Simulation summary

r²SCAN+rVV10 gives a neutral C vacancy (site 1 of 3) in Ti6Cr2C3N5 (P1) (32-atom cell, from the pure elements) (remark: doubtful: it includes the strain energy of another functional's geometry) a defect formation enthalpy ΔH<sub>f</sub> of 1.30 eV.
GGA-PBEsol predicts that SrMg<sub>5</sub>Se<sub>6</sub> (C2/m, No. 12) has a volume of 21.8 Å3/atom.
GGA-PBEsol gives Ca2SiTe3Se (Amm2) a K<sub>0</sub> of 32 GPa.
GGA-PBEsol gives the (100) surface of GaAlNAs (Pmn21) (5.2 Å film) a surface formation energy of 0.94 J m-2.
GGA-PBEsol gives NbMoPd<sub>4</sub>(110) surface (Pmmm, No. 47) (6.8 Å film) a surface formation energy of 2.15 J m-2.
GGA-PBEsol gives K<sub>2</sub>ZrTaO<sub>6</sub> (Fm-3m, No. 225) a density of states N(E) averaged over approximately E<sub>F</sub> ± 0.4 eV of 0.481 states/eV per atom.
r²SCAN gives Ge incorporated on the As sublattice in a sheet of AsP (1 in 24) an a-axis length of 3.442 Å, a length of lattice vector b of 5.945 Å, a geometric thickness (center to center of the outermost atoms) of 1.557 Å, a mean dopant–neighbour distance over the 3 closest atoms of 2.388 Å and a per-atom area change ΔA/A<sub>0</sub> of 0.520 %.
HSE predicts that a neutral vacancy on the S sublattice (site 6 of 6) in Cd<sub>4</sub>Hg<sub>3</sub>S<sub>6</sub>Se (R3m, No. 160) (42-atom cell, from the pure elements) (remark: doubtful: it includes the strain energy of another functional's geometry) has a defect formation enthalpy ΔH<sub>f</sub> of 2.14 eV.